Calculated properties

compound & system & theory & remark & ΔE‡ for 10 Å migration from the lowest-energy site [eV] \\
\hline
additional Ni atom in organosilicate glass (SiCOH) with a 25% fraction of CH$_{2}$ bridging groups & charge +1, mean over cells & r2SCAN & not checked against measurements; the glass is a bond-switching model & 0.93 \\
La_i in amorphous Ta$_{3}$N$_{5}$ & charge +3, mean over cells & r2SCAN+rVV10 on r2SCAN geometries & not checked against measurements; a learned potential made the glass; a lower path may be missing & 6.52 \\
Mo_i in amorphous ZnSnO$_{3}$ & charge +5, mean over cells & r2SCAN & not checked against measurements; a learned potential made the glass; charge or spin leaves the guest in some cells; a saddle is unconfirmed; a lower path may be missing & 7.82 \\
Mg_i in amorphous Si$_{4}$O$_{5}$N$_{2}$ & charge 0, mean over cells & r2SCAN & not checked against measurements; a learned potential made the glass; a lower path may be missing & 2.53 \\
additional Ta atom in organosilicate glass (SiCOH) with a 25% fraction of CH$_{2}$ bridging groups & charge +1, mean over cells & HSE06 on r2SCAN geometries & not checked against measurements; the glass is a bond-switching model; charge or spin leaves the guest in some cells; an electronic state is unsure; a saddle is unconfirmed; a lower path may be missing & 4.93 \\
Ir_i in amorphous GeO$_{2}$ & charge +1, mean over cells & r2SCAN+rVV10 on r2SCAN geometries & not checked against measurements; a learned potential made the glass; a lower path may be missing; a saddle is unconfirmed & 2.52 \\